otherwise H-covered Si(110), gain peak (mostly the scissor of BH2 bonded to Ge) in the infrared difference spectrum (after less before, reacting groups only, field normal to the surface, 20 cm-1 line width) of the step BH3(g) → BH2* + H* (at two bonded surface atoms (bare Ge and bare Ge)), 1.3 nm² cell by r2SCAN+rVV10 (remark: not checked against measurements; the product may have lower forms) -> increase in I_IR per cell, reported as one line of the same peak amplitude 15 km/mol
α-cristobalite SiO2(101) with 4.9 single silanols per nm², gain peak (mostly the symmetric C-H stretch of CH3 bonded to Si) in the infrared difference spectrum (after less before, reacting groups only, field normal to the surface, 20 cm-1 line width) of the step O-H* + SiMe3(NEt2) → O-SiMe2(NEt2)* + CH4, 1.6 nm² cell by r2SCAN+rVV10 (remark: not checked against measurements; the product may have lower forms) -> increase in I_IR per cell, reported as one line of the same peak amplitude 19 km/mol